Computed values

Task: estimate the r2SCAN meta-GGA result for Cs2Li2P2Se6 (space group P21/c).
Answer: crystal density 3.74 g/cm3, energy above the convex hull of competing phases -8 meV per atom and cohesion energy 3.15 eV atom⁻¹

Q: What does HSE06 hybrid DFT give for UO₂(C₃H₁₂N₂)(SO₄)₂·H₂O (space group P2/c)?
A: The calculated lowest direct bandgap is 4.40 eV and the calculated electronic band gap Eg with SOC included is 4.14 eV.

Q: What does HSE06 hybrid DFT give for diaspore-type scandium oxyhydroxide?
A: The calculated lowest direct bandgap is 6.61 eV, the crystal density is 3.27 g/cm3 and the energy above the convex hull of competing phases is -3 meV per atom.
When ScO(OH) (orthorhombic, Cmcm) is measured, the density is 3020 kg/m³.

Q: What does r2SCAN meta-GGA give for ordered CuIn₀.₅Al₀.₅Te₁.₈₇₅S₀.₁₂₅ (space group P1)?
A: The calculated VBM–CBM gap is 0.9 eV.

Task: estimate the r2SCAN meta-GGA result for CeIr₃B₂ (space group P6/mmm).
Answer: bulk modulus B0 259 GPa

Q: What does DFT (PBEsol) give for L21 CeAu₂In (remark: the magnetic order is undecided)?
A: The max. atomic moment is 0.49 μB, the saturation magnetization is 0.08 T, the abs((N_↑ − N_↓)/(N_↑ + N_↓)) at EF is 40 % and the FM stabilisation energy against the most favourable competing order is 4 meV per magnetic atom.

Q: What does r2SCAN+U give for Ca₈CrMo₁₅O₃₂ (space group C2/m)?
A: The average volume per atom is 14 Å³/atom.

Q: What does r2SCAN meta-GGA give for BGO (space group I4̄3d)?
A: The shear modulus G is 45 GPa and the Young modulus is 108 GPa.

Q: What does r2SCAN meta-GGA give for Fe₇Co₂₄Sn (space group Pm3̄m)?
A: The shear modulus G is 68 GPa and the Young modulus is 184 GPa.

Q: What does HSEsol give for zinc-blende GaSb (space group F-43m)?
A: The average volume per atom is 28 Å³/atom.

Task: estimate the r2SCAN meta-GGA result for Fe₃Co₄Ge₂ (space group P3̄m1).
Answer: RMS Fermi velocity vF,rms 4.69 10⁵ m/s, a-axis plasma frequency 5.79 eV, ωp,b 5.79 eV and c-axis plasma energy ħω_p 5.11 eV

Q: What does r2SCAN+rVV10 give for EuZnGe (space group P6₃/mmc)?
A: The shear modulus G is 46 GPa and the Young modulus is 109 GPa.

Task: estimate the r2SCAN+rVV10 result for MoMn₂P₁₂ (space group C2/c).
Answer: bulk modulus B0 153 GPa

Task: estimate the r2SCAN+rVV10 result for silver orthosilicate (space group P4₂/n).
Answer: heat of formation -1.1 eV atom⁻¹

Q: What does a search for surface states (r2SCAN) give for MgHfN₂ (space group I4₁/amd) (remark: may differ on a face or cut of like energy)?
A: The surface band gap (semilocal DFT) is 0.99 eV.

Q: What does r2SCANh give for YMg₁₆In₇P₈N₃₂ (space group Cm)?
A: The average volume per atom is 12 Å³/atom.

Task: estimate the r2SCAN meta-GGA result for a (32̄1̄2) slab of beta-Ba₃Y(BO₃)₃.
Answer: surface formation energy 0.8 J m-2

Q: What does HSE06+D3 give for Pb₂₃SnO₂₄ (space group Amm2)?
A: The heat of formation is -1.1 eV atom⁻¹.

Q: What does HSE06 (with r2SCAN's spin-orbit coupling added) give for Ba₈Bi₁₅PO₄₈ (space group P312) (gap: HSE06, wavelength: 589, thickness: 500)?
A: The calculated electronic band gap Eg with SOC included is 2.34 eV and the calculated difference between the minimum direct and fundamental band gaps including spin–orbit coupling is 0.03 eV.

Q: What does r2SCAN meta-GGA give for Dy₂Co₂Ga (space group Immm)?
A: The bulk modulus B0 is 90 GPa.

Task: estimate the r2SCAN+rVV10 result for Na2NbI6 (space group R-3).
Answer: crystal density 4.55 g/cm3, energy above the convex hull of competing phases 35 meV per atom and cohesion energy 2.91 eV atom⁻¹

Q: What does r2SCAN meta-GGA give for a (111) slab of full-Heusler Pd₂MnSn?
A: The surface formation energy is 1.3 J m-2.

Task: estimate the r2SCAN meta-GGA result for the (001) surface of Y4TaN5 (space group I4).
Answer: r2SCAN molecular adsorption energy of H₂ -0.13 eV

Task: estimate the r2SCAN meta-GGA result for the (110) surface of Fe5Zn4 (space group I4/mmm).
Answer: electron work function 4.2 eV

Q: What does r2SCAN meta-GGA give for Ca₂Ir₂Ga (space group Immm)?
A: The bulk modulus B0 is 101 GPa.

Q: What does r2SCAN meta-GGA give for dolomite-type MgSn(BO₃)₂?
A: The electron–phonon contribution to dE_g/dT near 300 K (r2SCAN phonons, no thermal expansion) is -0.873 meV/K.

Q: What does r2SCAN meta-GGA give for a neutral Cu vacancy in Cu2BeGeS4 (space group I-42m)?
A: The ΔM_tot per vacancy is 0.00 μB.

Q: What does r2SCAN meta-GGA give for the (210) surface of GdPdAl (space group Pnma)?
A: The electron work function is 3.6 eV.

Q: What does r2SCAN meta-GGA give for a (110) slab of iron monoaluminide (space group P4/mmm)?
A: The surface formation energy is 1.9 J m-2.

Q: What does r2SCAN meta-GGA give for Fe9Co7 (space group Pm-3m)?
A: The formation energy E_f of the most favorable swap defect between two different elements is 0.00 eV.

Q: What does r2SCAN meta-GGA give for a (100) slab of HfZr₂N₄ (space group Pnma)?
A: The surface formation energy is 1.4 J m-2.

Q: What does r2SCAN meta-GGA give for SrSiN₂ (space group P2₁/c)?
A: The crystal density is 4.33 g/cm3, the energy above the convex hull of competing phases is -90 meV per atom and the cohesion energy is 5.40 eV atom⁻¹.